Calculated properties

## indium scandium aluminum nitride (InScAl₃N₅) (space group #160)
PBEsol results
remark: without LO-TO splitting
top optical phonon: 805 cm-1

## PtAg₃ intermetallic (space group #221), +2% equibiaxial strain in (111)
HSE06 results
remark: without LO-TO splitting
top optical phonon: 167 cm-1

## strontium zinc arsenide (Sr₂ZnAs₂) (space group #156)
vdW-DF-cx results
remark: without LO-TO splitting
top optical phonon: 192 cm-1

## Cd₂HgS₂Te (space group #44), under biaxial strain of +3% in the (010) plane, other dimensions fixed
PET-OMat-S (machine-learned potential) results
remark: without LO-TO splitting
top optical phonon: 232 cm-1

## Zn₂SnTe₂Se₂ (space group #3), under 4 GPa pressure
PET-MAD-S 1.6 (machine-learned potential) results
remark: without LO-TO splitting
top optical phonon: 233 cm-1

## magnesium zinc lead bromide (MgZnPb₂Br₈) (space group #12)
rVV10 results
remark: without LO-TO splitting
top optical phonon: 210 cm-1

## Cu4SnSiS6 (space group Cm), -1.2% biaxial strain in the (001) plane
r2SCAN results
remark: without LO-TO splitting
top optical phonon: 533 cm-1

## KSr₂SbO (space group #123)
vdW-DF-C09 results
remark: without LO-TO splitting
top optical phonon: 364 cm-1

## barium cobalt oxide (Ba₂CoO₃) (space group #71)
PBEsol results
remark: without LO-TO splitting
top optical phonon: 457 cm-1

## Ga₄CO₄ (space group #82)
r2SCAN results
remark: without LO-TO splitting
top optical phonon: 777 cm-1

## In₂B₂PSbAs₂ (space group #6)
r2SCAN results
remark: doubtful: the k-mesh, or the interpolation on it, may be too coarse; without LO-TO splitting
top optical phonon: 603 cm-1

## Hf₃Ir₂Cu intermetallic (space group #123)
SevenNet-l3i5 (machine-learned potential) results
remark: doubtful: it relaxed to a cell whose proportions differ from the given one's by over 8%; without LO-TO splitting
top optical phonon: 138 cm-1

## Au₂AgCuIn₂ intermetallic (space group #5)
MACE-MPA-0 (machine-learned potential) results
remark: without LO-TO splitting
top optical phonon: 192 cm-1

## Ti₃NbMoGa₃ intermetallic (space group #99)
SevenNet-l3i5 (machine-learned potential) results
remark: doubtful: it relaxed to a cell whose proportions differ from the given one's by over 8%; without LO-TO splitting
top optical phonon: 259 cm-1

## HfAuIn intermetallic (space group #216)
PET-OMat-S (machine-learned potential) results
remark: without LO-TO splitting
top optical phonon: 155 cm-1

## CoNiCuAl₂ intermetallic (space group #156), +1.5% shear, axes [0001] and [11̄00]
PBEsol results
remark: without LO-TO splitting
top optical phonon: 409 cm-1

## InBi (space group I4/m)
r2SCAN results
remark: without LO-TO splitting
top optical phonon: 98 cm-1

## CuSnPTe (space group #160), using the CuSnAsTe cell parameters
r2SCAN results
remark: without LO-TO splitting
top optical phonon: 307 cm-1

## YZr₂Rh intermetallic (space group #99)
HSE06 results
remark: doubtful: it relaxed to a cell whose proportions differ from the given one's by over 8%; without LO-TO splitting
top optical phonon: 214 cm-1

## rhombohedral graphite (C) (space group #166), -2.4% equibiaxial strain in (0001)
rev-vdW-DF2 results
remark: without LO-TO splitting
top optical phonon: 1703 cm-1
observed: unstrained C (diamond, Fd-3m): highest zone-centre phonon 1332 cm⁻¹ (single crystal, Raman)

## BClBrI (space group #11), under 1 GPa pressure
PET-OMat-S+D3(BJ) (machine-learned potential) results
remark: without LO-TO splitting
top optical phonon: 874 cm-1

## K₄H₂ClBr (space group #10), +3% equibiaxial strain in (001)
PBEsol results
remark: without LO-TO splitting
top optical phonon: 568 cm-1

## Mg₇S₃Te₄ (space group #44)
r2SCAN results
remark: without LO-TO splitting
top optical phonon: 361 cm-1

## Ti₂CN₄ (space group #164)
LDA results
remark: without LO-TO splitting
top optical phonon: 2116 cm-1

## PbLaO₂Br (space group #107)
PET-OMAD-S (machine-learned potential) results
remark: without LO-TO splitting
top optical phonon: 390 cm-1

## ordered ZnTe₀.₇₅Se₀.₂₅ (space group #38)
PET-OMAD-S (machine-learned potential) results
remark: without LO-TO splitting
top optical phonon: 207 cm-1

## HfZrCB (space group P4/mmm)
PBEsol results
remark: without LO-TO splitting
top optical phonon: 588 cm-1

## VRh intermetallic (space group #65), +1.6% uniaxial deformation along [001]
HSE06 results
remark: without LO-TO splitting
top optical phonon: 365 cm-1

## HfPtZn₂ intermetallic (space group #216)
r2SCAN results
remark: without LO-TO splitting
top optical phonon: 176 cm-1

## barium yttrium fluoride (BaYF₅) (space group #123), -0.75% equibiaxial strain in (001)
PBEsol results
remark: without LO-TO splitting
top optical phonon: 430 cm-1

## ordered ScAl₀.₂₅Ga₀.₇₅ (space group #8)
PET-OMAD-S (machine-learned potential) results
remark: without LO-TO splitting
top optical phonon: 327 cm-1

## strontium tin oxide (Sr₃SnO₄) (space group #38)
PBEsol results
remark: without LO-TO splitting
top optical phonon: 434 cm-1